Computed values

short-circuited TiN(111)/Hf0.5Zr0.5O2(001)/TiN(111) capacitor with a polar Pca2_1 film and Ti-terminated electrodes, 8 cation planes thick, ordered alloy, rock-salt TiN strained to fit the film, abrupt single-domain model, polarization counted from cubic fluorite, with 1/2 O added and 1/2 H added for each outermost cation at its top interface, polarized toward the top interface / r²SCAN+rVV10 (remark: the same calculation in HSE06 missed its lab check) / conduction-band offset from the electrode Fermi level (P away from the interface) 0.96 eV / EC − EF at the interface that the polarisation points towards 1.01 eV / hole Schottky barrier height with polarization pointing away from the interface 3.67 eV / Φp (P pointing toward the interface) 3.61 eV